DFT results

The (11-20) surface of Sc2InSe [P63/mmc] (5.4 Å film) was studied in DFT-HSE06, where its theoretical band gap equals 0.00 eV.
Within DFT-r2SCAN, KInBr3 [P-3] is found to have an a-axis lattice constant of 8.595 Å and a c-axis lattice parameter of 10.87 Å.
Within DFT-r2SCAN, Pt incorporated on the Ni sublattice (site 4 of 5) in Ni5Co3Ru2 [P3m1] (6.67% Pt) is found to have a D(E) averaged from about 0.4 eV below to about 0.4 eV above E_F of 1.095 states/eV per atom, a DOS spin polarization near E_F of -37.88 % and a maximum site-projected spin moment of 2.043 Bohr magnetons.
A (11-20)-oriented surface of Ga2PtBa [R-3m] (4.3 Å film) was studied in DFT-r2SCAN, where its surface energy γ equals 0.76 J m⁻².
Within rev-vdW-DF2, Nb substituting for Ta in 2H-TaSe2 [P63/mmc] (1 in 8) is found to have a ΔE_sub of -0.12 eV.
As substituting for N (next to 3 In, 2 Sc and 1 Y) in Y2ScInN4 [Pmm2] (1 in 16) was studied in PET-MAD-S 1.6 (machine-learned potential), where its ΔE_sub equals 2.52 eV.
Within DFT-PBEsol, a neutral vanadium-site vacancy (12-fold site) in V8Ti5 [R-3m] (52-atom cell) is found to have a D(E) averaged from about 0.4 eV below to about 0.4 eV above E_F of 1.460 states/eV per atom.
A thin film exposing the (10-10) face of Al3IrNb2 (about 9 Å thick (on the ordered crystal's own axes), with Cu for the outermost Al) was studied in DFT-r2SCAN, where its electron work function equals 4.10 eV.
Within revPBE0, Cs2MgBr3Cl [Immm] is found to have a cell volume per atom of 37.7 Å3/atom.
A (11-20)-oriented surface of In5N2As2Sb [R3m] (4.0 Å film) was studied in DFT-r2SCAN, where its EA equals 3.74 eV.
Within PET-OMat-S (machine-learned potential), a (100)-oriented surface of Cu3Ni [I4/mmm] (3.6 Å film) is found to have a surface energy γ of 1.80 J m⁻².
A (100)-oriented surface of Cu5Pt4Ge [P-1] (8.5 Å film) was studied in DFT-HSE06, where its theoretical band gap equals 0.00 eV.
Within v2-sregTM, CaGa2Sn [Pnma] is found to have a D(E) averaged from about 0.4 eV below to about 0.4 eV above E_F of 0.264 states/eV per atom.
Within DFT-PBEsol, Pb incorporated on the Al sublattice in AlFeSi [I4mm] (1 in 9) is found to have a D(E) averaged from about 0.4 eV below to about 0.4 eV above E_F of 0.423 states/eV per atom, a DOS spin polarization near E_F of -12.34 %, a net μ_spin per cell of 9.124 Bohr magnetons and a maximum site-projected spin moment of 1.262 Bohr magnetons.
Within DFT-r2SCAN, a neutral O vacancy (site 2 of 2) in BaEuFe2O5 [P4/mmm] (36-atom cell, from the pure elements) (remark: not the ground state) is found to have a ΔE_f of 4.02 eV.
Mg3Cd3SSe5 [Cm] was studied in DFT-PBEsol, where its directionally averaged hole effective mass (harmonic mean) equals 0.397 m_e, its isotropic shear modulus μ (Hill approximation) equals 15.00 GPa, its Hill Young's modulus E_H equals 41.01 GPa, its highest zone-center phonon frequency of the computed cell equals 328.5 1/cm, its mixing enthalpy with respect to P31m Cd6SSe5 and P31m Mg6SSe5 equals 6.979 meV/atom and its Poisson's ratio from the Hill-averaged bulk and shear moduli equals 0.367.
BaAg3In [I4mm] was studied in DFT-PBEsol, where its D(E) averaged from about 0.4 eV below to about 0.4 eV above E_F equals 0.482 states/eV per atom.
Within rev-vdW-DF2, neutral antisite Ca on the Al sublattice (5-fold site) in Al3Zn4MgCa2 [P-4m2] (30-atom cell) is found to have a D(E) averaged from about 0.4 eV below to about 0.4 eV above E_F of 0.445 states/eV per atom.
Au incorporated on the Pd sublattice (13-fold site) in ZnPd2Zr3 [P4mm] (1 in 8) was studied in DFT-PBEsol, where its D(E) averaged from about 0.4 eV below to about 0.4 eV above E_F equals 0.770 states/eV per atom.
Within DFT-PBEsol, a thin film exposing the (001) face of In2Hf (about 13 Å thick, with Zn for the outermost In) is found to have an electron work function of 4.02 eV.
Within BEEF-vdW, Ir2Ta3Zr3 [R32] is found to have a D(E) averaged from about 0.4 eV below to about 0.4 eV above E_F of 0.851 states/eV per atom and a mixing enthalpy with respect to Pm-3n Zr3Ir and Pm-3n Ta3Ir of 53.10 meV/atom.
Within DFT-r2SCAN, InTi4GeC2 [P-6m2] is found to have a cell volume per atom of 14.2 Å3/atom.
Ga4Pt3IrSr2 [P-4m2] was studied in DFT-r2SCAN, where its a-axis lattice constant equals 4.321 Å and its c-axis lattice parameter equals 10.40 Å.
Within mBEEF, Al4Pt2RhRu [P4mm] is found to have a D(E) averaged from about 0.2 eV below to about 0.2 eV above E_F of 0.256 states/eV per atom.
Within MS0, neutral antisite Cu on the Ti sublattice (next to 4 Al and 8 Ti) in AlCuTi4 [P4/mmm] (24-atom cell, from the pure elements) (remark: doubtful: it includes the strain energy of another functional's geometry) is found to have a ΔE_f of 0.43 eV.
HfK2HF5 [Amm2] was studied in rSCAN (remark: doubtful), where its directionally averaged hole effective mass (harmonic mean) equals 7.709 m_e.
Within r2SCAN+D3(BJ), neutral antisite Al on the As sublattice in Al4InAsSb4 [R3m] (70-atom cell) (remark: doubtful: the moment doesn't fit the electron count, so bands are partly filled on this k-mesh) is found to have a net μ_spin per cell of 0.998 Bohr magnetons and a maximum site-projected spin moment of 0.176 Bohr magnetons.
Fe incorporated on the Pd sublattice in L12 SnPd3 (1 in 24) was studied in rSCAN (remark: doubtful: the moment doesn't fit the electron count, so bands are partly filled on this k-mesh), where its net μ_spin per cell equals 3.11 Bohr magnetons and its maximum site-projected spin moment equals 3.187 Bohr magnetons.
Within r2SCAN+rVV10+SOC, the (010) surface of Sc3In2Te6 [C2/m] (12.3 Å film) is found to have an electron work function of 5.09 eV.
Within DFT-PBEsol, Ag2MnAlS4 [C2] is found to have a cell volume per atom of 20.6 Å3/atom.
Within DFT-PBEsol, a (010)-oriented surface of Cu3NiPt [Imm2] (5.3 Å film) is found to have a net spin moment of 0.10 μB per atom.
Within DFT-PBEsol, rock salt scandium monoselenide is found to have a D(E) averaged from about 0.2 eV below to about 0.2 eV above E_F of 0.594 states/eV per atom and an average Fermi velocity of 6.679 10⁵ m/s.